Simulation summary

MgCdZnS3 [C2221]; PET-OMAD-S (machine-learned potential); formation energy per atom: -0.95 eV/atom
RuIrNiCu [Pmm2]; PET-OMat-S (machine-learned potential); formation energy per atom: 0.08 eV/atom
GaAl5Sb5As [No. 25]; LAK (remark: doubtful: it includes the strain energy of another functional's geometry); formation energy per atom: -0.28 eV/atom
ordered Al0.75In0.25 [No. 221]; PBE; formation energy per atom: 0.16 eV/atom
orthorhombic cupric telluride, free-standing 2D crystal, 1 layer; MACE-MPA-0 (machine-learned potential) (remark: doubtful: it includes the strain energy of another functional's geometry); formation energy per atom: -0.07 eV/atom
GaYO3 [No. 167]; MACE-MPA-0 (machine-learned potential); formation energy per atom: -2.79 eV/atom
Pt4GeSi3 [Pm]; PBE; formation energy per atom: -0.61 eV/atom
Ga4TeSe3, sheet; PBEsol; formation energy per atom: -0.47 eV/atom
ZnHg2S2Se [No. 156]; LDA (remark: doubtful: it includes the strain energy of another functional's geometry); formation energy per atom: -0.36 eV/atom
ordered Zn0.5Cd0.5S0.75Se0.25 [No. 8]; PBEsol; formation energy per atom: -0.66 eV/atom
alpha-CsSnI3 [Pm-3m]; r2SCAN; formation energy per atom: -1.18 eV/atom
ordered Hf0.25Zr0.25Ti0.5GeSi [No. 5]; WC (remark: doubtful: it includes the strain energy of another functional's geometry); formation energy per atom: -0.54 eV/atom
In3Al3Sb5P [Cm]; LDA; formation energy per atom: -0.14 eV/atom
Ba4BiAsSb2O12 [No. 139]; MACE-MPA-0 (machine-learned potential); formation energy per atom: -2.11 eV/atom
ordered Hf0.5Zr0.5Si [No. 11]; RPBE (remark: doubtful: it includes the strain energy of another functional's geometry); formation energy per atom: -0.85 eV/atom
Al3InO6 [Cm]; PBE; formation energy per atom: -2.60 eV/atom